Computed values

Within GLLB-SC, ordered K0.5Na0.5HTe (space group #6) (+3.6% uniaxial strain along [010], other dimensions held) is found to have a harmonic average of the effective mass of holes over crystal directions of 0.867 m₀.